Mg₂Ir₅ZnB₂ [P4/mbm, No. 127], (110) facet
functional: r2SCAN meta-GGA
remark: on (110), next to Ir
adsorption energy ΔE_ads of CO dissociated into neighboring fragments, calculated with r2SCAN: -0.83 eV